DFT results

Hf4InAlC2 (P-3m1, No. 164) by r2SCAN meta-GGA -> imaginary part of the interband dielectric function at 3 eV 14, imaginary part of the interband dielectric function at 5 eV 9.1